Computed values

DFT-HSE06 gives Pb2CuWO6 (#12) a maximum local spin moment of 0.765 μ_B.
DFT-r2SCAN gives ZnRhTe (#216) (+2.4% biaxial strain parallel to (110)) a density of 8.446 g cm⁻³, a mean nearest-neighbour (NN) spacing of 2.650 angstrom, a shortest bond length from Rh to its first coordination sphere of 2.647 angstrom, a maximum distance from Rh to its first-shell neighbors of 2.685 angstrom and a strain perpendicular to the (110) plane of -3.626 %.
HISS+SOC predicts that Hf2WAl2Ga (#12) (shear strain of +6.75% between the [001] and [010] directions) has a calculated VBM–CBM gap of 0.00 eV.
HSE06+D3(BJ) gives C3H3IN2O3 (#11) (at 3 GPa) a lowest q = 0 optical phonon frequency ν_opt (minus sign if imaginary) of 48.96 cm-1.
BEEF-vdW predicts that MnFeCo20Ni2 (#38) has a DOS within ~0.4 eV of EF of 1.110 states/eV per atom, a DOS spin polarization near EF of -38.97 % and a maximum local spin moment of 2.254 μ_B.
AM05 predicts that Co2O (#58) (constrained to the Co2N lattice) has a net spin moment of 1.29 Bohr magnetons per atom.
DFT-r2SCAN gives Cu2CoSiTe4 (I-42m) (remark: not the ground state) a cell volume per atom of 26.0 Å³ per atom.
DFT-r2SCAN gives UPdSn (#194) a net spin moment of 1.00 Bohr magnetons per atom.